DFT results

| Formula | Space group | Case | Theory | Computed band gap [eV] |
|---|---|---|---|---|
| trigonal HfTi2S6 | P-31m | -0.5% (0001) biaxial strain | TPSS | 0.31 |
| tetragonal NaCuC2 | P4/mmm | [100] axis strained uniaxially by +0.5% | DFT (LDA) | 1.04 |